DFT results

hexagonal lanthanum(III) oxide, oxygen self-interstitial, charge +1, spin 1/2, about Ci symmetry, nucleus: La with 7 O at 2.37 to 2.75 Å, 4.11 Å from the atom with the most spin, mean of 2 alike by PBEsol on HSE06 geometries (remark: this charge is never the stable one) → net spin on the atom (in its Voronoi cell) 0.001 electrons
freestanding Hf₀.₅Zr₀.₅O₂ membrane with (111) faces and 4 cation layers, derived from the polar oIII polymorph (Pca2_1), c-axis polarization, alternating hafnium and zirconium planes, uncovered surfaces by r²SCAN+rVV10 (remark: not checked against measurements) → mean bond length of O bound to 2 cations (at the polarization's positive face) 2.05 Å, mean Bader charge of O bound to 2 cations (at the polarization's positive face) -1.30 e, mean bond length of O bound to 3 cations (at the polarization's positive face) 2.15 Å, mean Bader charge of O bound to 3 cations (at the polarization's positive face) -1.34 e, mean bond length of O bound to 4 cations (at the polarization's positive face) 2.18 Å, mean Bader charge of O bound to 4 cations (at the polarization's positive face) -1.35 e
α-cristobalite SiO₂(101) slab with single (Q3) silanols at a coverage of 4.9 nm⁻², Cl atom (in C2H5Cl3Mo; bonded to Mo; accepting an H bond from O) of the adsorbed product of the step O-MoCl4* + BEt3 → O-MoEtCl3* + BEt2Cl (earlier: MoCl5 binds at O-H and loses Cl as HCl), adsorbed at an areal density of 0.61/nm² by r²SCAN ΔSCF on r²SCAN+rVV10 geometries (remark: not checked against measurements; the product may have lower forms) → core-level Cl 2p3/2 binding-energy shift (relative to Cl bonded to H in gaseous HCl) -2.17 eV, initial-state part of the Cl 2p3/2 shift (relative to Cl bonded to H in gaseous HCl) 0.30 eV, final-state (screening) part of the Cl 2p3/2 shift (relative to Cl bonded to H in gaseous HCl) -2.47 eV
adsorbate-free Rh (111) facet, N atom (in C6H14NSi; bonded to 2 C and Si) of reacted SiH3(NiPr2) (split into C6H14NSi (on Rh) and 3 × H (on Rh)), adsorbed at an areal density of 1.01/nm² by r²SCAN+rVV10 (remark: other products may be lower) → shortest bond length N-C 1.47 Å, longest bond length N-C 1.48 Å, bond length N-Si 1.68 Å, height above the adsorbate-free surface's top heavy atom 3.4 Å
the gas-phase ion-pair formation e⁻ + Mo(EtCp)(CO)(NO) → Mo(EtCp)(CO)⁺ + NO⁻ + e⁻ by PBE0-D3(BJ)//ωB97X-D3(BJ) (remark: not checked against measurements) → thermochemical threshold energy at 0 K 9.36 eV
beta-silicon nitride in P6₃/m, nitrogen–silicon divacancy, charge 0, spin 1/2, on the N site with 3 Si at a mean 1.73 Å, about Cs symmetry, nucleus: N with 2 Si at 1.62 to 1.63 Å, 3.06 Å from the atom with the most spin, mean of 2 alike by DD-PBE0 on HSE06 geometries → isotropic ¹⁴N hyperfine coupling a 7.58 MHz, axial ¹⁴N hyperfine coupling b (A∥ = a + 2b) 2.86 MHz, quadrupole coupling eQVzz/h of ¹⁴N -0.83 MHz, net spin on the atom (in its Voronoi cell) 0.054 electrons
the reaction Ru(CH3NC(CH3)NCH2)(Me-amd)(CO)2* → Ru(Me-amd)(CO)2* + CH3NC(CH3)NCH2* on Ru(10-15), Me-amd: N,N'-dimethylacetamidinate by harmonic transition-state theory on RPBE//rev-vdW-DF2 (remark: further bonds break past the saddle) → log10 of the forward rate constant in s⁻¹ (200 °C) 10.5, log10 of the forward rate constant in s⁻¹ (300 °C) 10.8, log10 of the forward rate constant in s⁻¹ (400 °C) 11.1, log10 of the backward rate constant in s⁻¹ (300 °C, per site at unit coverages) -8.7
dipolar dissociation (DD) channel e⁻ + TaO(NH₂)₂ → [NH₂]⁻ + [TaO(NH₂)]⁺ + e⁻ (gas phase) by ωB97M-V//ωB97X-D3(BJ) (remark: not checked against measurements) → thermochemical threshold energy at 0 K 11.22 eV